DFT results

- F4̄3m ScNiBi(110)/P4₂/mnm TiO₂(100): r2SCAN+rVV10 with HSE06 band edges valence offset (film less substrate) 3.14 eV, conduction offset (film less substrate) -0.0287 eV
- I4/mmm Sr2ZnN2(110) on P21/m TiS3(001): r2SCAN+rVV10 with HSE06 band edges valence offset (film less substrate) 0.266 eV, conduction offset (film less substrate) 0.800 eV
- R3̄m GeSb₂Te₄(0001)/I4̄2d CuPN₂(100): r2SCAN+rVV10 with HSE06 band edges valence offset (film less substrate) 1.12 eV, conduction offset (film less substrate) -1.94 eV
- Pnma GeSe(100) on P42/mnm MgTa2O6(100): r2SCAN+rVV10 with HSE06 band edges valence offset (film less substrate) 3.92 eV, conduction offset (film less substrate) 0.808 eV
- Pnma SrSnO₃(001)/I4̄2d CuInSe₂(110): r2SCAN+rVV10 with HSE06 band edges valence offset (film less substrate) -2.45 eV, conduction offset (film less substrate) 0.381 eV
- C2/m As₂Te₃(001)/Fd3̄m Si(100): r2SCAN+rVV10 with HSE06 band edges valence offset (film less substrate) 0.484 eV, conduction offset (film less substrate) 0.0337 eV
- I-4m2 KGa3(112) on F-43m CdSe(100): r2SCAN+rVV10 with HSE06 band edges valence offset (film less substrate) 1.54 eV, conduction offset (film less substrate) 0.664 eV
- Cmc2₁ Ca₃Ti₂O₇(100)/R3̄m CdCN₂(011̄2): r2SCAN+rVV10 with HSE06 band edges valence offset (film less substrate) -0.606 eV, conduction offset (film less substrate) -0.171 eV
- F4̄3m GaP(110)/F4̄3m SiGe(110): r2SCAN+rVV10 with HSE06 band edges valence offset (film less substrate) -0.822 eV, conduction offset (film less substrate) 0.382 eV
- F4̄3m CdS(100)/C2/m Ga₂O₃(100): r2SCAN+rVV10 with HSE06 band edges valence offset (film less substrate) 1.91 eV, conduction offset (film less substrate) -0.144 eV
- P63/m Si3N4(0001) on R-3m RbLaO2(0001): r2SCAN+rVV10 with HSE06 band edges valence offset (film less substrate) -1.62 eV, conduction offset (film less substrate) -0.574 eV
- C2/m As₂Te₃(100)/P4/nmm LaSF(001): r2SCAN+rVV10 with HSE06 band edges valence offset (film less substrate) 1.79 eV, conduction offset (film less substrate) 0.103 eV
- P63cm GdInO3(10-10) on F-43m AlP(100): r2SCAN+rVV10 with HSE06 band edges (remark: 4f levels left out) valence offset (film less substrate) -1.94 eV, conduction offset (film less substrate) -0.660 eV
- P2₁2₁2₁ Rb₂S₅(001)/P6₃mc CdS(101̄0): r2SCAN+rVV10 with HSE06 band edges valence offset (film less substrate) 0.255 eV, conduction offset (film less substrate) 0.820 eV
- R3m InSe(0001)/Fm3̄m PbS(100), coincidence cell 2: r2SCAN+rVV10 with HSE06 band edges valence offset (film less substrate) -1.18 eV, conduction offset (film less substrate) -0.500 eV
- F-43m GaP(110) on R3c BiAlO3(11-20): r2SCAN+rVV10 with HSE06 band edges valence offset (film less substrate) 2.21 eV, conduction offset (film less substrate) 0.745 eV